Simulation summary

rubidium hexafluorohafnate (No. 164)
functional: r2SCAN+rVV10
rigidity modulus: 18 GPa
E-modulus: 45 GPa

sodium metasilicate (No. 36)
functional: HSE06, of the electrons alone, at long wavelengths
optical anisotropy Δn: 0.017
refractive index n: 1.505
experiment: refractive index = 1.52 (at 589 nm)